{"formula": "europium platinum germanide (EuPtGe)", "sg": "P213, cubic", "case": "(001)-oriented surface, film thickness 6.5 Å", "xc": "r2SCAN meta-GGA", "net magnetic moment μ [μ_B/atom]": 2.4}
{"formula": "Cd2CuO8P2", "sg": "P-1, triclinic", "case": "(001)-oriented surface, film thickness 19.5 Å", "xc": "DFT-LDA", "net magnetic moment μ [μ_B/atom]": 0.1}
{"formula": "CoPt4Cu7", "sg": "P2/m", "xc": "r2SCAN meta-GGA", "net magnetic moment μ [μ_B/atom]": 0.2}
{"formula": "lutetium cobalt hydride (LuCoH3)", "sg": "Cmcm, orthorhombic", "case": "(100)-oriented surface, film thickness 5.3 Å", "xc": "GGA-PBEsol", "net magnetic moment μ [μ_B/atom]": 0.1}
{"formula": "Hf-Ni-Ag compound Hf2NiAg3", "sg": "P4mm, tetragonal", "case": "(110)-oriented surface, film thickness 4.8 Å", "xc": "HSE06 hybrid DFT", "net magnetic moment μ [μ_B/atom]": 0.0}
{"formula": "BaLaNiO6Ru", "sg": "I-4, tetragonal", "case": "(100)-oriented surface, film thickness 5.5 Å", "xc": "GGA-PBEsol", "net magnetic moment μ [μ_B/atom]": 0.3}
{"formula": "Mn-Pt-Pd compound Mn2PtPd", "sg": "Pmmm, orthorhombic", "case": "(110)-oriented surface, film thickness 8.9 Å", "xc": "MS1", "remark": "not the ground state", "net magnetic moment μ [μ_B/atom]": 2.3}
{"formula": "Fe-Pt-Pd-Ni compound Fe4Pt2Pd2Ni", "sg": "C2/m, monoclinic", "case": "(100)-oriented surface, film thickness 5.4 Å", "xc": "HSE06 hybrid DFT", "net magnetic moment μ [μ_B/atom]": 1.8}